compound; symmetry; system; functional; computed energy band gap [eV]
monoclinic ordered Hf₀.₅Zr₀.₅O₂; P2₁, no. 4; (001) surface plane, d_slab = 10.5 Å; HSE06; 3.3
monoclinic Sb₆SSe₂Te₆; Cm, no. 8; 2D sheet, 2 monolayers; r2SCAN+D3(BJ); 0.5